First-principles data

1. reaction Ir(MeCp)(chd)* → Ir(cyclo[C(CH2)CHCHCHCH])(chd)* + H* on Ir(211) precovered with 7.7 CO per nm², 1.82 nm² cell, chd: 1,3-cyclohexadiene: r2SCAN+rVV10//rev-vdW-DF2 (remark: the same calculation in rev-vdW-DF2 missed its lab check on clean surfaces' barriers; an adsorbate's ring lies on the surface, and has nearly left its metal) forward barrier Ea,fwd, referenced to the adsorbed reactant 0.44 eV
2. the reaction SiClI* → SiI* + Cl* on Si-terminated Mo5Si3(110): r2SCAN+rVV10//rev-vdW-DF2 (remark: the same calculation in rev-vdW-DF2 missed its lab check) forward barrier Ea,fwd, referenced to the adsorbed reactant 0.84 eV
3. reaction Ni(CH2CHCH2)(Cp)* → Ni(cyclo[CCHCHCHCH])(CH2CHCH2)* + H* on Si-terminated NiSi2(111) precovered with 5.2 CH3 per nm², slab area 1.15 × 10⁻¹⁴ cm² per cell: optB88-vdW//rev-vdW-DF2 (remark: the same calculation in rev-vdW-DF2 missed its lab check on clean surfaces' barriers; only an estimate, as no saddle converged) forward barrier Ea,fwd, referenced to the adsorbed reactant 0.93 eV, transition-state level on the energy profile, with the gas-phase reactant as zero 0.03 eV, transition-state energy relative to that on the clean surface, both referenced to the gas phase 0.85 eV
4. reaction Co(tmeda)Cl2* → Co(CH3N(CH2)CH2CH2N(CH3)CH3)Cl2* + H* on Co/Si-terminated CoSi(100) precovered with 10.2 H per nm², 1.56 nm² cell, tmeda: tetramethylethylenediamine: rev-vdW-DF2 (remark: this method missed its lab check on clean surfaces' barriers) forward barrier Ea,fwd, referenced to the adsorbed reactant 1.83 eV, transition-state level on the energy profile, with the gas-phase reactant as zero 0.34 eV